Calculated properties

Crystal, Space group, Case, Functional, Remark, "Adsorption energy per Cl atom (against ½ Cl2, negative if bound, without zero-point energy) [eV]"
niobium phosphide (NbP), No. 109, "freestanding 1.09-nm-thick (112)-oriented thin film, 10 atomic planes, different top and bottom terminations (top: Nb), ordered array of 3.4 Cl adatoms per nm² on the upper surface", PBEsol on rescaled r²SCAN geometries, not checked against measurements, -3.19